With r2SCAN+U, we obtain for the potassium nickel oxide KNiO2 (C2/m, monoclinic) (remark: the magnetic order is undecided) a magnetic moment of 0.25 μB/atom.
Calculations on TaMoFe4GaGe (P4/mmm, tetragonal) (double counting: fixed, bands: pbesol, kelvin: 600) with PBEsol+DMFT at 600 K with a fixed double counting yield a smaller of the magnetic-ion shares of the valence and conduction band edge states in DMFT, taken as 0 when no gap exists or a wide band sets it of 0.00 %.